Crystal; Symmetry; System; Functional; Remark; Result; observed
In2SeS; P63mc; two-dimensional structure, 2 ML; HSE06@PBE; -; theoretical bandgap 1.84 eV; -
TiNbRu4Al2; R-3m; neutral C interstitial defect (C_i), cell size N_atoms = 32; GGA-PBE; -; maximum displacement of a host atom from its unrelaxed position 0.413 Å; -
FeCo2Pd5; Pm; -; GGA-PBE; -; theoretical bandgap 0.00 eV; -
Ni3S4; I41/amd; Mg substituting for Ni (4-fold site), 1 in 12; r²SCAN; -; "lattice parameter along the a axis 6.712 Å; cell length c 9.547 Å; ⟨d⟩ from the doped site to its 4 NNs 2.362 Å; change in average atomic volume 3.842 %"; -
SnGeO4; P21/c; (010) surface, 4.7 Å film; MACE-MPA-0 (machine-learned potential); -; specific surface energy 0.91 J/m²; -
Ga2TeS; -; sheet; GGA-PBEsol; -; highest Gamma-point phonon wavenumber of the calculated cell 316.5 1/cm; -
LuLaTe6; Amm2; -; PBE+D3(BJ); -; volume 29.7 Å³ per atom; -
Hf2Au; I4/mmm; -; GGA-PBE; -; "D(E) averaged from about 0.2 eV below to about 0.2 eV above EF 0.366 states/eV per atom; mean Fermi velocity ⟨vF⟩ 4.837 10⁵ m/s"; -
NiBi2SnO6; R3; -; GGA-PBEsol; -; maximum atom-resolved spin moment 1.537 μB; -
HfZrCN; P3m1; neutral C-on-N antisite (C_N), cell size N_atoms = 36; GGA-PBEsol; -; D(E) averaged from about 0.4 eV below to about 0.4 eV above EF 0.324 states/eV per atom; -
ReMo2O9; P-3m1; -; LDA; -; D(E) averaged from about 0.4 eV below to about 0.4 eV above EF 0.133 states/eV per atom; -
AlCo; P-6m2; Fe substituting for Co, 1 in 18; GGA-PBEsol; -; "lattice parameter along the a axis 2.708 Å; cell length c 3.747 Å; ⟨d⟩ from the doped site to its 12 NNs 2.576 Å; change in average atomic volume 0.075 %"; -
D019 Mg3Sn; -; -; LDA; -; lowest zone-center optical phonon frequency (negative if imaginary) 81.68 1/cm; -
corundum-type indium sesquioxide; R-3c; -; GGA-PBE; -; bulk modulus B 150 GPa; bulk modulus 215.1 GPa (hexagonal)
Ti2Cr6CN3; C2; -; SCAN; doubtful: the average over energy may be far from the value at the Fermi level itself, and can even change the other way; D(E) averaged from about 0.4 eV below to about 0.4 eV above EF 0.856 states/eV per atom; -
LiAgF2; Pmn21; (110) surface, 8.5 Å film; GGA-PBE; -; specific surface energy 0.19 J/m²; -
Ir2Al9; P21/c; (001) surface, 8.7 Å film; GGA-PBE; doubtful; electronic DOS g(EF) 0.448 states/eV per atom; -
H4FeO2Cl2; C2/m; -; GGA-PBE; -; maximum atom-resolved spin moment 3.315 μB; -
lithium zinc phosphide; F-43m; -; SCAN; -; electron effective mass m* 0.32 mₑ; -
hafnium(IV) telluride; P-3m1; two-dimensional structure, 1 monolayer; RPBE; -; electron work function 4.59 eV; -
N-melilite La2Si3N4O3; -; -; GGA-PBE; -; theoretical lowest direct bandgap 3.109 eV; -
Zr2Se3Te; Cm; -; GGA-PBE; doubtful; D(E) averaged from about 0.2 eV below to about 0.2 eV above EF 0.146 states/eV per atom; -
TiPtS2Se2; P-3m1; Fe substituting for Pt, 1 in 4; rev-vdW-DF2; -; substitution energy E_sub 0.18 eV; -
Hg2Zn2S3Se; P3m1; substitutional Cd impurity at the Zn site (Cd_Zn) (site 1 of 4), on 1 of 12 sublattice sites; GGA-PBE; -; "lattice parameter along the a axis 4.090 Å; cell length c 27.11 Å; ⟨d⟩ from the doped site to its 4 NNs 2.621 Å; change in average atomic volume 0.993 %"; -